Computed values

* ZnCd₂BeS₄ (space group R3m): DFT-r2SCAN electron effective mass 0.22 electron masses
* HgIn4P4S (space group R3m): TASK electron effective mass 0.11 electron masses
* LiRbBr₂ (space group Immm): WC electron effective mass 0.37 electron masses
* GeSi4C5 (space group I-4m2): GFN1-xTB (tight binding) electron effective mass 0.40 electron masses
* NbYO₄ (space group C2/m): DFT-HSE06 electron effective mass 1.15 electron masses
* PbSnSr₄O₈ (space group C2/m): DFT-HSE06 electron effective mass 0.51 electron masses
* InAl3As4 (space group Pm), on the lattice of InAl3P4: DFT (LDA) (remark: doubtful) electron effective mass 0.29 electron masses
* elpasolite LuNaCs₂Br₆: DFT-r2SCAN electron effective mass 1.12 electron masses
* Al₂In₃PAs₄ (space group R3m): DFT (LDA) electron effective mass 0.04 electron masses
* MgSiAs₂ (space group Pna2₁): r²SCAN+D3(BJ) electron effective mass 0.39 electron masses
* CaB₂SiS₆ (space group P1): DFT-r2SCAN electron effective mass 0.49 electron masses
* PtCa₃O₄ (space group I4/mmm): DFT (LDA) electron effective mass 0.83 electron masses
* SnTiZrS₆ (space group Cm): HSE06+D3(BJ) electron effective mass 0.57 electron masses
* Zn₂PbCs₂Se₄ (space group C2/m): BLYP electron effective mass 0.41 electron masses
* YInS3 (space group Cmc21): HSE06+D3(BJ) electron effective mass 0.44 electron masses
* AuYCaTe₃ (space group Cmcm): DFT (LDA) electron effective mass 0.44 electron masses
* Zn₄SSe₂Te (space group Amm2): BEEF-vdW electron effective mass 0.10 electron masses
* ScAgSO₅ (space group C2/c): r²SCAN-L electron effective mass 0.62 electron masses
* RbK₃Cl₄F₄ (space group Amm2): WC electron effective mass 1.56 electron masses
* CaAg2SeTe (space group P3m1): DFT-r2SCAN electron effective mass 0.14 electron masses
* Zn₂CdMgSe₄ (space group Pmm2): DFT-r2SCAN electron effective mass 0.14 electron masses
* MgBa₂F₆ (space group P3̄m1): mBEEF electron effective mass 0.95 electron masses
* PbSnZnBeP₄ (space group I4̄): DFT-HSE06 (remark: doubtful) electron effective mass 0.32 electron masses
* Zn₃MgSe₂Te₂ (space group Amm2): vdW-DF3-opt1 electron effective mass 0.10 electron masses